Calculated properties

With PET-OMAD-S (machine-learned potential), we obtain for rhombohedral In4Ga3P5As2 in R3m, No. 160 an elastic stiffness coefficient c44 of 29.47 GPa, a Poisson's ratio νH in the Hill approximation of 0.280, a hardness (Vickers, empirical estimate) of 5.074 GPa, a speed of sound (longitudinal, polycrystalline) of 4.771 km s⁻¹, a transverse acoustic velocity vT in polycrystalline form of 2.638 km s⁻¹ and a Debye temperature from elastic constants of 303.8 K.